Simulation summary

SrSnO3/Ba0.5Ca0.5ZrO3 on Ba0.5Ca0.5ZrO3(001) by a dielectric-dependent hybrid + SOC -> hole barrier from the first layer into the second layer -0.084 eV, calculated bandgap of the first layer 4.030 eV, calculated bandgap of the second layer 5.555 eV